| Formula | Space group | Method | Result |
|---|---|---|---|
| cubic ZrAg2Zn | Fm-3m, cubic | DFT-r2SCAN | density 8.77 g/cc; decomposition energy (negative if stable) 91 meV per atom; cohesive energy 3.31 eV per atom; DOS at the Fermi level 0.35 per eV per atom |
| AgMgScBr6 | P312 | optB86b-vdW | volume 27.7 Å^3/atom |
| hexagonal Pb3SnSiSe7 | P6_3, hexagonal | DFT-r2SCAN | theoretical bandgap 0.16 eV |
| orthorhombic Ti2TcB2 | Cmmm, orthorhombic | DFT-r2SCAN | formation energy from the elements -0.88 eV per atom |
| monoclinic Ti2O3F2·4H2O | C2/m, monoclinic | r²SCAN+rVV10 | density 2.33 g/cc; cohesive energy 4.58 eV per atom |
| cubic Li2RhSb | F-43m, cubic | DFT-r2SCAN | density 6.56 g/cc; decomposition energy (negative if stable) 80 meV per atom; cohesive energy 3.38 eV per atom; DOS at the Fermi level 0.44 per eV per atom |
| trigonal Hf2ZrSe6 | P-31m, trigonal | DFT-r2SCAN | volume 26.7 Å^3/atom |
| YbAuHg | P-62m | PET-OMat, Reuss's bound at 300 K, on a structure that the potential relaxed and DFT didn't | Reuss bulk modulus at 300 K from a machine-learning interatomic potential 95.3 GPa |